compound & symmetry & system & method & remark & result \\
\hline
CuAu-I ordered In0.5Ga0.5As & No. 115 & Si-for-Ga substitution complexed with an As vacancy defect (SiGa–VAs), In and Ga in alternate (001) planes (the real alloy is mostly random), charge 0, Cs symmetry, local vibrational mode: the 2nd highest of 3 & PBEsol at r2SCAN's lattice & - & harmonic frequency calculated in the 64-atom host supercell with one k-point 291 cm⁻¹ \\
Si & Fd-3m & interstitial K at the Frank partial of vacancy type, Burgers vector 1/3⟨111⟩, line along ⟨110⟩, fault plane (111), core structure: 5/7 ring, with every atom fourfold, one defect per 15.4 Å of line & HSE06 on r2SCAN geometries & the same calculation in r2SCAN missed its lab check & defect–dislocation interaction energy at defect charge q = +1, with attraction counted as positive 4.19 eV \\
amorphous In-Ga-O with In:Ga = 1:5 & - & Ga atom (neighbours O at 1.79, 1.83, 1.84 and 1.86 Å; nearest metal Ga at 2.71 Å; 2.2 Å from the defect) at an O vacancy (charge +2; the missing O was bonded to 1 In and 2 Ga; nearest metals Ga at 2.2 Å, Ga at 2.4 Å, Ga at 2.8 Å, Ga at 2.8 Å and In at 2.9 Å) & r²SCAN & not checked against measurements; a learned potential made the glass; without the cell's charged background, about 0.2 eV higher per unit of positive charge; with the core hole its sign may differ & initial-state gallium 1s core-electron binding energy minus its mean value in the film without defects 0.12 eV; initial-state ΔBE(Ga 1s) vs. the same atom without the defect 0.61 eV \\
TaB2 & No. 191 & Si interstitial defect (Si_i) & RPBE on r2SCAN geometries & not checked against measurements; it pushes an atom of B off its site & dissolution energy of Si, referenced to bulk Si 7.58 eV \\
BPSG with an atomic ratio B:P:Si = 3:2:14 (modeled as Si28B6P4O75) & - & reaction P=O + HCl → P(Cl)-OH of one molecule with one P=O bond, lowest value found among bonds of this type & PBE0-D3(BJ) on r2SCAN+rVV10 geometries & barely checked against measurements; the glass is a bond-switching model; probably about 0.2 eV too low, to judge by coupled cluster on molecules; the molecule may have easier ways to react & energy of the activated complex relative to the free gas and the bare glass 0.61 eV \\
beta-Ga2O3 & C2/m & In on Ga's site next to a vacancy of Ga, charge -2, spin 1/2, on the Ga site with 4 O at a mean 1.84 Å and the Ga site with 6 O at a mean 2.00 Å, about Cs symmetry, nucleus: O with 2 Ga at 1.97 to 1.98 Å, with the most spin & DD-PBE0 on HSE06 geometries & - & ¹⁷O isotropic hyperfine coupling constant -48.1 MHz; A_dip(¹⁷O) (A∥ = A_iso + 2A_dip) -136 MHz; e²qQ/h for ¹⁷O -14.8 MHz; site spin magnetisation (Voronoi-cell integration) 0.934 electrons \\
an O vacancy with 2 N in place of 2 O beside it near the interface of amorphous SiO2 on amorphous InGaZnO4 & - & 1.3 Å into the amorphous InGaZnO4 from interface 1 & HSE06 & one site in one model; one charge is only metastable; the glass itself may hold the carrier; includes a wider rearrangement of the stack; this method missed its lab check & 0/-2 CTL referenced to the VBM of amorphous InGaZnO4 3.46 eV \\
c-BN & - & N self-interstitial (N_i), charge +1, D2d symmetry, local vibrational mode: the only one, mainly a stretch of N-N & r²SCAN & - & harmonic vibrational frequency 1692 cm⁻¹; localised-mode wavenumber in the harmonic approximation for ¹⁵N rather than ¹⁴N on the defect's N site 1664 cm⁻¹; harmonic frequency with ¹⁵N substituted for ¹⁴N at an N site 1.24 Å from the defect N atom 1664 cm⁻¹ \\
amorphous SiO2 with 4.1 OH per nm² & - & etch step (*O)SiF3 + Cl2(g) → *OCl + SiClF3(g) (Cl2 breaking the last Si-O back bond; once the site has reacted with 1 HF), at the Si that starts bonded to F at 1.56, F at 1.57, F at 1.58 and O at 1.59 Å, whose 1.59 Å bond breaks, 1.45 nm² cell & r2SCAN+rVV10 & this method missed its lab check on barriers; a lower path may exist; one patch of a glass that a learned potential made; one site of one small amorphous model; the surface is metastable, as it has a lower form & E(TS) − E(adsorbed reactants) 3.37 eV; transition-state energy minus the sum of the isolated reactant energies 2.95 eV; reverse barrier from the adsorbed products 1.91 eV; max(E_later − E_earlier) over all pairs of states on the reaction pathway, desorption included 3.37 eV \\
monoclinic (P21/c) HfO2 with S on 3.12% of the anion sites & - & stress-free, Hf32O62S2 cell & r²SCAN & - & average low-frequency dielectric constant at constant strain 18.8; lowest principal low-frequency permittivity at constant strain, electronic plus ionic 15.6; second-largest principal static permittivity at constant strain 19.6; maximum principal value of the clamped static dielectric tensor (constant strain) 21.3 \\
cubic diamond (C) & - & Be at a substitutional site complexed with N at a substitutional site (BeC–NC), charge 0, spin 1/2, about Cs symmetry, nucleus: C with 4 C at 1.53 to 1.56 Å, 2.42 Å from the atom with the most spin, mean of 2 alike & r2SCAN on HSE06 geometries & - & site spin magnetisation (Voronoi-cell integration) 0.036 electrons \\
baddeleyite-type HfO2 & - & Sr-for-Hf substitution complexed with a Ta-for-Hf substitution (SrHf–TaHf), net charge -1 e & r²SCAN & such values missed their lab check & initial-state O 1s core-level shift ΔEB with respect to the perfect crystal for the atom at 5.7 Å from the defect centre -0.39 eV \\